DFT results

| Compound | Symmetry | Method | net spin moment [μB per atom] |
|---|---|---|---|
| tetragonal Pt4AuNi5 | P4/mmm, #123 | hybrid DFT (HSE06) | 0.70 |